Simulation summary

| Compound | Symmetry | System | Theory | Remark | Result |
|---|---|---|---|---|---|
| bare (0001)-oriented cobalt surface | - | O atom (in ClMoO2; bonded to Mo, and to 3 Co of the surface) of reacted MoO2Cl2 (split into ClMoO2 (on Co) and Cl (on Co)), 1.19 nm⁻² coverage | r²SCAN ΔSCF on r²SCAN+rVV10 geometries | its lab check passed, but had no case like this; other products may be lower | O 1s XPS peak position on a Fermi-referenced binding-energy scale calibrated with one measured line 530.43 eV |
| (0001) face of beta-Si3N4 bearing 6.0 NH2 and 6.0 NH species per square nanometre | - | Sn atom (bonded to 4 Cl, and to N of the surface) of intact adsorbed SnCl4, 0.67 nm⁻² coverage | PBEsol ΔSCF on r²SCAN+rVV10 geometries | its lab check passed, but had no case like this; its calibration, in a metal, may not carry over; less sure, as electrons probably drifted into a level that the hole pulls down | Sn 3d5/2 binding energy (referenced to the vacuum level of the adsorbate-free surface, calibrated to one measured line) 491.49 eV |
| reaction CH2C(O)CHC(CH)O* + O* → CH2C(O)CHC(C)O* + OH* on the Ru(10-11) surface | - | - | rev-vdW-DF2 | this method missed its lab check | reaction barrier referenced to the separately adsorbed reactants 1.53 eV |
| a-SiO2 with an OH site density of 4.1 sites/nm² | - | reaction O-H* + MoO2Cl2 → O-MoO2Cl* + HCl at a full inhibitor layer of benzotriazole (bound by benzotriazole + OH* → C6H4N3* + H2O; 2.1 per nm²), cell footprint 1.45 nm² | r²SCAN+rVV10 | not checked against measurements; one patch of a glass that a learned potential made; the slab has a lower form | apparent barrier (transition state vs. separated reactants) 0.25 eV; E_a from the adsorbed state 1.36 eV; energy of the adsorbed products relative to the separated reactants -0.10 eV; net reaction energy with reactants and products at infinite separation 0.33 eV |
| bixbyite In2O3 | Ia-3 | Si replacing In complexed with an In vacancy defect (Si_In–Vac_In), ground-state configuration along the migration path | r2SCAN | a rival form or path lies close; not checked against measurements | relaxation volume ΔV_rel of the -2 charge state, Fermi energy at the valence band edge 0.1 Å^3; relaxation volume in charge state -2 with the Fermi level at the conduction band minimum -10.7 Å^3 |
| O vacancy with added 2 F near the interface of Al2O3 on Al0.25Ga0.75N(0001) | - | depth 1.1 Å in a-Al2O3 from interface 2 with the N face (000-1) of Al0.25Ga0.75N | HISS | one site in one model; a nearby site is lower; a lower state of another sort isn't counted; a lower structure may be missing; not checked against measurements | binding energy (positive if bound) relative to 2 free F atoms (Fermi level at the VBM of Al0.25Ga0.75N) 6.56 eV |
| a-Al2O3 with an OH site density of 7.2 sites/nm² | - | SiCl4 adsorbed, in-plane cell area 1.11 nm², pressure of the gas 10 Pa | transition-state theory on ωB97M-V//r²SCAN+rVV10 | not checked against measurements; includes a surface proton's move; one patch of a glass that a learned potential made; the slab has a lower form | log10 of the equilibrium site occupancy (fraction of sites) by the intact molecule at 250 °C, neglecting reactions -4.6 |
| cubic Y2O3 | Ia-3 | Mg migration by the interstitial mechanism, path: the lowest for long-range travel, charge +2 | PBEsol | a rival form or path lies close; not checked against measurements | lowest eigenvalue of the saddle-point elastic dipole tensor relative to the orientation-averaged ground state (positive for lattice expansion) -7.4 eV; middle eigenvalue of ΔP = P_saddle − ⟨P_ground state⟩, with ⟨ ⟩ the average over orientations (positive for lattice expansion) 2.4 eV; maximum eigenvalue of the elastic dipole difference P_saddle − ⟨P_gs⟩, with ⟨ ⟩ the average over orientations (positive = expansive) 4.7 eV |
| Ga adatom on a free-standing 1T-PtSe2 monolayer containing a single top-layer Se vacancy | - | - | RPBE on r²SCAN+rVV10 geometries | not checked against measurements; may not be converged; from below, a trap on the path costs more to leave; leaving the opening costs more | through-layer migration barrier for an atom landing on the upper face, relative to its landing site 1.33 eV; through-layer migration barrier for an atom landing on the lower face, relative to its landing site 0.51 eV |
| amorphous InGaZnO4 with a low mass density of 5.53 g cm⁻³ | - | Zn atom (bonded to 5 O at 1.92 to 2.24 Å), no defects, quench #6 | r2SCAN | such values missed their lab check; a learned potential made the glass | zinc-67 quadrupolar coupling C_Q -23.7 MHz; quadrupole asymmetry parameter η 0.83 |
| amorphous Ga-Zn mixed oxide with a molar Ga-to-Zn ratio of 1:2 | - | O atom (bonded to 2 Ga and 2 Zn; 3.11 Å from the defect) at interstitial H (charge -1; as a hydroxyl; nearest metals Ga at 2.3 Å, Zn at 2.3 Å, Zn at 2.4 Å, Zn at 2.6 Å and Zn at 2.7 Å) | HSE06 on r²SCAN geometries | such values missed their lab check; a learned potential made the glass; metals trap two of the electrons, and in HSE06 such forms are almost never as stable as charge +1; includes a lasting rearrangement of the glass; the sign means little, as η is near 1 | C_Q(¹⁷O) 3.77 MHz |
| B2 ScRu | Pm-3m | after r2SCAN structural relaxation | r²SCAN+SOC + Boltzmann transport with a constant mean free path | the same calculation in r2SCAN missed its lab check | single-band carrier concentration at 295 K from the absolute value of the mean R_H 6.97 ×10²² cm⁻³; Hall mobility per nanometre of carrier mean free path (T = 295 K) 1.35 cm²/Vs |
| substrate-free Hf0.5Zr0.5O2 film with a thickness of 8 cation layers, cut parallel to the (011) plane of the polar Pca21 crystal | - | alternating hafnium and zirconium planes, polar c axis, oxygen replaced with fluorine in a 1:2 ratio, 1 O replaced for every 37 Å² of each face, faces designated by the polarization as cut | r²SCAN+rVV10 | not checked against measurements; the film left that phase as it relaxed, and what it became depends on the search | excess stress per surface in the direction of the 5.25 Å cell edge (positive values tensile) -1.59 N/m; excess stress per surface transverse to the 5.25 Å cell edge (positive values tensile) 0.20 N/m; abs. excess shear stress (per face, along the 5.25 Å cell axis) 0.70 N/m |
| amorphous indium gallium zinc oxide with an atomic ratio of In:Ga:Zn = 2:2:1 | - | O atom (neighbours Zn at 1.89 Å (which has 4 O), In at 2.05 Å (5 O), In at 2.07 Å (6 O)), pristine, quenched model 2, 1 eV broadening, energies calibrated against the measured ZnO peak | r²SCAN with half a core hole | such values missed their lab check; a learned potential made the glass | O K-edge absorption onset at a cross section of 0.25 Mb 530.94 eV; center of mass of the O K-edge XAS spectrum between 528 and 548 eV 538.77 eV; position of the 1st of 4 absorption peaks at the O K edge 532.3 eV; energy of the 2nd of 4 maxima in the oxygen K-edge X-ray absorption spectrum 536.7 eV; oxygen K-edge NEXAFS peak position (3rd peak out of 4) 538.3 eV; location of the 4th of 4 maxima in the O K-edge absorption cross-section 542.1 eV |
| SiF4 adsorbed on Co/Si-terminated CoSi(100) | - | - | detailed balance with unit sticking on r²SCAN+rVV10//rev-vdW-DF2 | the same calculation in rev-vdW-DF2 missed its lab check on binding energies; the slab's lower magnetic state isn't used | log10 of the rate constant for desorption in s⁻¹ at 200 °C 11.8; log10 of the rate constant for desorption in s⁻¹ at 300 °C 12.2; log10 of the rate constant for desorption in s⁻¹ at 400 °C 12.5 |
| dissociative electron ionisation of an isolated MnH(CO)3 molecule giving neutral Mn(CO)3, H⁺ and 2 outgoing electrons | - | - | CCSD(T)//ωB97X-D3(BJ) | not checked against measurements; some of this molecule's thresholds have a large triples correction; a ground state's spin is unsure; spin-contaminated | thermodynamic energy threshold E_thr at 0 K 16.19 eV |
| monoclinic HfO2, space group P21/c, with Si substituted on 6.25% of the cation sublattice | - | epitaxially strained to the (001) plane of the polar phase at -2% biaxial strain, in its own lowest-energy orientation, single Hf30Si2O64 SQS | r²SCAN+rVV10 | not checked against measurements | shortest edge length of the pseudo-cubic unit cell 4.888 Å; intermediate pseudocubic lattice constant 5.165 Å; largest pseudocubic lattice parameter 5.312 Å |
| rutile SnO2 | - | Pd interstitial (Pd_i) | r2SCAN | the spin is unsure; a lower state may be missing | unpaired-electron count n_unp at a net charge of +4 0.0; unpaired-electron count n_unp at a net charge of +3 1; unpaired-electron count n_unp at a net charge of +2 0.0; unpaired-electron count n_unp at a net charge of +1 1; μ_Pd in the PAW sphere at defect charge state q = +3 0.57 Bohr magnetons; μ_Pd in the PAW sphere at defect charge state q = +1 0.62 Bohr magnetons |
| potassium–germanium neutral-atom pair in isolation | - | lowest potential curve found, separated-atom asymptote set to zero | scalar-relativistic r²SCAN | not checked against measurements | two-body interaction energy at 1.8 Å separation 4.835 eV; two-body interaction energy at 2 Å separation 2.256 eV; two-body interaction energy at 2.2 Å separation 0.495 eV; two-body interaction energy at 2.4 Å separation -0.662 eV; two-body interaction energy at 2.6 Å separation -1.293 eV |
| clean (100) surface of TiN | - | surface Ti atom (bonded to 5 N, and to P of the adsorbate; 0.1 Å below the adsorbate-free surface's top heavy atom) beside intact adsorbed PH3, 0.86 nm⁻² coverage | r²SCAN ΔSCF on r²SCAN+rVV10 geometries | its lab check passed, but had no case like this | XPS chemical shift of Ti 2p3/2 from the substrate component 0.01 eV; Ti 2p3/2 initial-state shift vs. the substrate line 0.05 eV; final-state (screening) contribution to the Ti 2p3/2 binding energy shift from the substrate line -0.04 eV |
| polar o-HfO2 with 9.38% of the cations replaced by Ca and 4.69% of the O sites left vacant as compensation | - | stress-free, single Hf29Ca3O61 special quasirandom structure, collective polarization reversal through the nonpolar tetragonal intermediate | r²SCAN+rVV10 | not checked against measurements; the polar phase is strongly distorted; a more distorted form of the stress-free polar phase is lower; the tetragonal structure is distorted; the reversed state isn't stable | E_b to reach the tetragonal phase 9.1 meV per formula unit |
| amorphous indium gallium zinc oxide with an atomic ratio of In:Ga:Zn = 4:2:3 | - | O atom (bonded to 3 In and 1 Zn; 3.77 Å from the defect) at interstitial H (charge -1; as a hydroxyl; nearest metals Zn at 2.7 Å, Ga at 2.7 Å, Zn at 2.7 Å, In at 2.8 Å and In at 3.0 Å) | LAK on r²SCAN geometries | such values missed their lab check; a learned potential made the glass; metals trap two of the electrons, and in HSE06 such forms are almost never as stable as charge +1; includes a lasting rearrangement of the glass | C_Q(¹⁷O) 2.01 MHz |
| pristine NiSi(010) in the Pnma setting with b as the smallest lattice parameter | - | surface Ni atom (bonded to 5 Si; 0.1 Å below the surface's top heavy atom; one of 4 alike) | RPBE ΔSCF on r²SCAN+rVV10 geometries | its lab check passed, but had no case like this; the thin slab distorts; the surface is metastable, as it has a lower form; its calibration, in a metal, may not carry over | Ni 2p3/2 XPS peak position on a Fermi-referenced binding-energy scale calibrated with one measured line 852.80 eV |
| Ge vacancy close to the interface of a Si0.5Ge0.5 epilayer pseudomorphically strained to Si(001) | - | 7.8 Å from interface 1 on the Si0.5Ge0.5 side, at a site with 2 Ge and 2 Si nearest neighbours | HISS | one site in one model; shallow levels aren't counted; a nearby site is lower; a lower state of another sort isn't counted | stable defect charge at E_F − E_V = 0, with E_V that of Si0.5Ge0.5 0.00 e; thermodynamically stable charge state at E_F = E_CBM in Si0.5Ge0.5 -2 e |
| amorphous In-Ga oxide (In:Ga = 3:1) | - | 18 Ga atoms, defect-free, quenched sample 4 | r2SCAN | such values missed their lab check; a learned potential made the glass | mean absolute C_Q(⁷¹Ga) (all sites) 15.2 MHz; mean absolute ⁷¹Ga C_Q of the 10 GaO4 sites 15.2 MHz; mean absolute ⁷¹Ga C_Q of the 7 GaO5 sites 16.3 MHz |
| gas-phase dissociative ionization e⁻ + SiMe2(tBu) → SiMe2⁺ + tBu + 2 e⁻ | - | - | ωB97M-V//ωB97X-D3(BJ) | not checked against measurements | thermodynamic energy threshold E_thr at 0 K 9.89 eV |
| gaseous Li(OAc)⁺ | - | doublet, cation of: (acetato)lithium | ωB97X-D3(BJ) | - | zero-point energy correction 1.344 eV; highest harmonic frequency 3196 cm-1 |
| polar o-Hf0.5Zr0.5O2 with 3.12% of the cations replaced by Ca and 1.56% of the O sites left vacant as compensation | - | fully relaxed Zr16Hf15CaO63 supercell, one special quasi-random structure | r2SCAN | not checked against measurements | average ion-clamped dielectric constant ε_∞ 4.81 |
| Si-I | - | substitutional S (S_Si), charge +1, spin 1/2, about C3v symmetry, nucleus: Si with 4 Si at 2.35 to 2.37 Å, 2.35 Å from the atom with the most spin, mean of 9 alike | r²SCAN on HSE06 geometries | - | Voronoi spin population of the atom 0.007 electrons |
| breakup of surface-bound SiHCH3 into surface-bound SiCH3 and H fragments on (021)-oriented, Si-terminated C49 TiSi2 (crystal axes chosen so that a < c < b) | - | - | r²SCAN+rVV10//rev-vdW-DF2 | the same calculation in rev-vdW-DF2 missed its lab check | E_a from the adsorbed reactant 0.37 eV |
| tetragonal intermetallic Ru2Al3 | I4/mmm | off-center F on the Ru site | PBEsol + defect scattering theory | not checked against measurements | direction-averaged residual resistivity per atomic percent in the dilute limit 36.5 μΩ cm per at.% |
| In3AlAs4 | P-43m | Mo on Al's site, an ordered alloy, with the pure elements as reservoirs | rev-vdW-DF2 with HSE06 band edges | not checked against measurements | formation energy ΔE_f with the Fermi level at the center of the bandgap 2.75 eV; most stable charge state with the Fermi level at midgap 1 e |